According to DFT-r2SCAN, tetragonal TiNb2Sn in #131 has an electric field gradient V_zz at Ti of 1.06 ×10²¹ V/m², a η_Q(Ti) of 0.00, a magnitude of the Ti quadrupole coupling constant of 6.31 MHz, a highest-frequency Ti NQR line of 1.35 MHz, an electric field gradient V_zz at Nb of 5.22 ×10²¹ V/m² and a η_Q(Nb) of 0.26. According to DFT-r2SCAN, hexagonal K3Ge2Nb3O13 in #189 has an electric field gradient V_zz at Ge of 7.64 ×10²¹ V/m², a η_Q(Ge) of 0.00, a magnitude of the Ge quadrupole coupling constant of 36.2 MHz, a highest-frequency Ge NQR line of 6.03 MHz, an electric field gradient V_zz at Nb of -5.90 ×10²¹ V/m² and a η_Q(Nb) of 0.14.